* hydroxyl-covered m-HfO2(-111) with terminal OH at 2.3/nm², bridging OH at 2.3/nm² and H2O at 2.3/nm², surface Hf atom (bonded to 6 O, and to O of the adsorbate; 1.9 Å below the adsorbate-free surface's top heavy atom) beside intact adsorbed HCOOH, coverage 0.76 per nm²: r2SCAN ΔSCF on r2SCAN+rVV10 geometries (remark: its lab check passed, but had no case like this; at best metastable, as a reacted form is lower; less sure for a transition metal in a compound) core-level Hf 4f7/2 binding-energy shift (relative to the substrate's own line) 0.32 eV, initial-state part of the Hf 4f7/2 shift (relative to the substrate's own line) 0.18 eV, final-state (screening) part of the Hf 4f7/2 shift (relative to the substrate's own line) 0.14 eV